Calculated properties

r²SCAN+rVV10 predicts that triclinic RbAgBr6 in P-1 has an effective mass of holes in the [110] direction of 0.58 m0 and an effective mass of holes at 19° to the a-axis of 1.3 m0.